First-principles data

According to DFT-r2SCAN, HfZrPd4Al2 (space group P-6m2) has a hafnium 5d density of states at the Fermi energy per eV per hafnium atom of 0.96, a zirconium 4d density of states at the Fermi energy per eV per zirconium atom of 1.10, a palladium 4d density of states at the Fermi energy per eV per palladium atom of 0.16 and an aluminum 3p density of states at the Fermi energy per eV per aluminum atom of 0.81.